DFT results

With r2SCAN+rVV10, we obtain for the reaction O-H* + Hf(NMe2)4 → O-Hf(NMe2)3* + HNMe2 (Hf(NMe2)4 = tetrakis(dimethylamido)hafnium) at a full inhibitor layer of isopropanol (bound by iPrOH + OH* → C3H7O* + H2O; 5.0 per nm²), less one molecule per cell, on amorphous HfO$_2$ with 6.7 OH/nm² (1.19 nm² supercell) (remark: not checked against measurements; one patch of a glass that a learned potential made) an E$_{TS}$ relative to the separated reactants of 1.68 eV, a barrier height measured from the adsorbed state of 2.40 eV, a transition-state destabilization by the inhibitor (positive if raised), inhibited minus uninhibited surface at their respective best sites of 3.73 eV, an energy of the adsorbed products relative to the separated reactants of 0.97 eV and a ΔE, separated reactants → separated products of 0.87 eV.